[PET-OMat-S (machine-learned potential)] hexagonal BaAu3Ga2 (P6/mmm): volume = 22.5 Å³ per atom